Task: estimate the GGA-PBEsol result for Ti2NbIn [P4/mmm].
Answer: density of states within about 0.2 eV of the Fermi level 0.995 states/eV per atom, mean Fermi velocity 3.271 10⁵ m/s, shear modulus (Hill average) 54.60 GPa, Young's modulus (Hill average) 142.4 GPa, elastic constant C11 176.6 GPa and elastic constant C12 107.9 GPa

Task: estimate the HSE result for Ni4Mn3Fe [I4/mmm].
Answer: calculated band gap 0.00 eV